First-principles data

Within PBEsol, Pb2ZrGeN4 [Cm, No. 8] (-3% isotropic strain within the (100) plane) is found to have a distance from N to its farthest first-shell neighbor of 2.307 Å and a (100) out-of-plane strain of 2.942 %.

Within PBE, Zr3TiNb2N6 [Pm, No. 6] (uniaxial strain ∥ [100]: +3%) is found to have a distance from N to its farthest first-shell neighbor of 2.432 Å and an average Poisson strain of -0.770 %.

Within PBE, Ga5AlN6 [Cm] (-2.4% uniaxial strain along [010]) is found to have a distance from N to its farthest first-shell neighbor of 1.986 Å and an average Poisson strain of 0.549 %.

InGaN2 [Cm] (+1.5% uniaxial strain along [001]) was studied in PBEsol, where its distance from N to its farthest first-shell neighbor equals 2.186 Å and its average Poisson strain equals -0.349 %.

TaMo5N6 [C2/m] (-1.2% uniaxial strain along [010]) was studied in PBEsol, where its distance from N to its farthest first-shell neighbor equals 2.210 Å and its average Poisson strain equals 0.310 %.

Within PBE, ScIn2GaN4 [Cmmm, No. 65] (uniaxial strain ∥ [001]: +2.25%) is found to have a distance from N to its farthest first-shell neighbor of 2.378 Å and an average Poisson strain of -0.664 %.

Ta6CN5 [P2/m, No. 10] (P = 3 GPa) was studied in PBEsol, where its distance from N to its farthest first-shell neighbor equals 2.219 Å and its relative volume variation equals -0.830 %.

Within PBEsol, YSc2InN4 [P2/m, No. 10] (+2.25% isotropic strain within the (001) plane) is found to have a distance from N to its farthest first-shell neighbor of 2.422 Å and a (001) out-of-plane strain of -1.129 %.